Computed values

MS-B86bl gives MoSnO2 in P3m1 a reflectivity R(λ = 589 nm) of 82.66 %, a 589 nm refractive index of 0.888, a k (589 nm) of 4.113, a 193 nm refractive index of 2.050 and a k (193 nm) of 1.167.

DFT-r2SCAN gives Pb2SnNb3O9 in #65 a reflectivity R(λ = 589 nm) of 40.97 %, a 589 nm refractive index of 0.427, a k (589 nm) of 0.926, a 193 nm refractive index of 2.121 and a k (193 nm) of 2.024.

DFT-PBEsol gives Sn5SSe4 in #12 (external pressure of 6 GPa) a reflectivity R(λ = 589 nm) of 67.34 %, a 589 nm refractive index of 4.552, a k (589 nm) of 4.992, a 193 nm refractive index of 1.080 and a k (193 nm) of 1.873.

rSCAN predicts that Sr3TiFe2O9 in #123 (+1.6% uniaxial deformation along [110]) has a reflectivity R(λ = 589 nm) of 36.07 %, a 589 nm refractive index of 2.746, a k (589 nm) of 1.774, a 193 nm refractive index of 1.341 and a k (193 nm) of 0.761.